Simulation summary

## HfNbPt2S8 in P2/m
r²SCAN+D3(BJ) results
mean density of states in a window of roughly ±0.4 eV centred on EF: 0.368 states/eV per atom

## TaW3SSe7 in P3m1, -1.5% uniaxial strain along [11-20], other dimensions held
vdW-DF-cx results
mean density of states in a window of roughly ±0.4 eV centred on EF: 0.202 states/eV per atom

## orthorhombic Ru3Pd3Al5Sn in Cmm2, no. 35, -0.5% biaxial strain in the (001) plane
r2SCAN meta-GGA results
mean density of states in a window of roughly ±0.4 eV centred on EF: 0.233 states/eV per atom
energy relative to the unstrained structure: 0.764 meV per atom
average of the two in-plane principal stresses (tension taken as positive): -1.695 GPa

## trigonal VSn2Pt2Te10 in P-3m1, no. 164
r²SCAN+D3(BJ) results
mean density of states in a window of roughly ±0.4 eV centred on EF: 0.524 states/eV per atom
spin polarization near the Fermi level: 27.48 %
largest local magnetic moment (spin contribution): 2.054 μB

## tetragonal La2Ag3Sn6 in I4mm, no. 107
r2SCAN meta-GGA results
mean density of states in a window of roughly ±0.4 eV centred on EF: 0.406 states/eV per atom

## orthorhombic Mg5Ni6Al in Immm, no. 71
HSE06 hybrid DFT results
mean density of states in a window of roughly ±0.4 eV centred on EF: 0.353 states/eV per atom

## tetragonal FePt2 in I41/amd, no. 141
r2SCAN meta-GGA results
remark: not the ground state
mean density of states in a window of roughly ±0.4 eV centred on EF: 0.715 states/eV per atom
largest local magnetic moment (spin contribution): 3.407 μB

## trigonal BiNb2Te3 in P-3m1, no. 164, on the lattice of BiSb2Te3
SCAN+rVV10 results
remark: doubtful: a control may not isolate what it is meant to, or may not be quite as described
mean density of states in a window of roughly ±0.4 eV centred on EF: 0.521 states/eV per atom

## orthorhombic Sc5TiZn6 in Immm, no. 71
HSE06 hybrid DFT results
mean density of states in a window of roughly ±0.4 eV centred on EF: 0.495 states/eV per atom
spin polarization near the Fermi level: -4.16 %
largest local magnetic moment (spin contribution): 1.460 μB

## tetragonal Ta2WFe in P4/mmm, no. 123, spins ferromagnetic
WC results
remark: doubtful: the run may have ended in a false, metastable or unconverged electronic or spin state
mean density of states in a window of roughly ±0.4 eV centred on EF: 0.815 states/eV per atom
largest local magnetic moment (spin contribution): 0.000 μB

## orthorhombic AgCu2O4 in Imma, no. 74
WC results
mean density of states in a window of roughly ±0.4 eV centred on EF: 0.463 states/eV per atom

## CdMnSn in P4/nmm
DFT-LDA results
remark: not the ground state
mean density of states in a window of roughly ±0.4 eV centred on EF: 0.784 states/eV per atom
largest local magnetic moment (spin contribution): 3.242 μB

## Sc8AsPBi6 in Immm, -0.5% biaxial strain in the (100) plane
BEEF-vdW results
mean density of states in a window of roughly ±0.4 eV centred on EF: 0.300 states/eV per atom
energy relative to the unstrained structure: 0.475 meV per atom
average of the two in-plane principal stresses (tension taken as positive): -0.576 GPa

## Au7AgCuSn3 in Imm2, -1.2% uniaxial strain along [010]
HSE06 hybrid DFT results
mean density of states in a window of roughly ±0.4 eV centred on EF: 0.273 states/eV per atom

## orthorhombic Fe5Co6Ga in Cmmm, no. 65
HSEsol results
mean density of states in a window of roughly ±0.4 eV centred on EF: 0.134 states/eV per atom
spin polarization near the Fermi level: 80.64 %
largest local magnetic moment (spin contribution): 3.235 μB

## In5AlNAs5 in Cm
AM05 results
mean density of states in a window of roughly ±0.4 eV centred on EF: 0.127 states/eV per atom

## orthorhombic BaCoO2 in Cmme, no. 67
TM results
remark: doubtful: the run may have ended in a false, metastable or unconverged electronic or spin state
mean density of states in a window of roughly ±0.4 eV centred on EF: 0.659 states/eV per atom
largest local magnetic moment (spin contribution): 2.111 μB

## tetragonal Y2NiPtGa4Al8 in I4/mmm, no. 139
r2SCAN meta-GGA results
remark: doubtful
mean density of states in a window of roughly ±0.4 eV centred on EF: 0.215 states/eV per atom

## HfMo3V2N6 in P3m1
GGA-PBEsol results
mean density of states in a window of roughly ±0.4 eV centred on EF: 0.428 states/eV per atom

## tetragonal MnPtNi2N in P4/mmm, no. 123, spins 120° spiral
GGA-PBEsol results
mean density of states in a window of roughly ±0.4 eV centred on EF: 0.946 states/eV per atom
largest local magnetic moment (spin contribution): 3.024 μB
energy relative to the ferromagnetically initialized state: -52.78 meV per Mn atom

## monoclinic W2Ru4IrPt in C2, no. 5, Amm2 order
HSE06 hybrid DFT results
mean density of states in a window of roughly ±0.4 eV centred on EF: 0.321 states/eV per atom

## monoclinic ZrSn3TeS7 in Pm, no. 6
DFT-LDA results
mean density of states in a window of roughly ±0.4 eV centred on EF: 0.133 states/eV per atom

## trigonal Mg4Hg2STe5 in P3m1, no. 156, at 3 GPa
HSE06 hybrid DFT results
mean density of states in a window of roughly ±0.4 eV centred on EF: 0.154 states/eV per atom

## rhombohedral Pd4In3 in R-3, no. 148, +0.75% uniaxial strain along [1-100]
r²SCAN+D3(BJ)-ATM results
mean density of states in a window of roughly ±0.4 eV centred on EF: 0.345 states/eV per atom